| compound | symmetry | case | functional | remark | activation energy for Hf-vacancy-mediated diffusion at equilibrium under Hf-rich conditions, referenced to the most stable site [eV] | activation energy for Hf-vacancy-mediated diffusion at equilibrium under C-rich conditions, referenced to the most stable site [eV] |
|---|---|---|---|---|---|---|
| hafnium carbide | Fm-3m | Mo impurity, rich limits set by the pure elements or spontaneous vacancies, ignoring other compounds | r²SCAN | this method missed its lab check; this route is in doubt | 13.25 | 11.81 |